First-principles data

According to r2SCAN+rVV10 with HSE06 band edges, a V_H center in C₁₂H₁₈Al₂Cl₆S₂ (C2/c) (8f (0.05, 0.51, 0.22)) has a number of unpaired electrons (q = +1) of 0.00, a number of unpaired electrons (q = 0) of 1 and a number of unpaired electrons (q = -1) of 0.00.